Task: estimate the DFT (PBE) result for PdMn (space group #12) (remark: not the ground state).
Answer: average of the 12 shortest interatomic distances from the Mn site 2.810 Å

Q: What does DFT (PBE) give for Ni₂PtMn (space group #12)?
A: The average of the 12 shortest interatomic distances from the Mn site is 2.628 Å.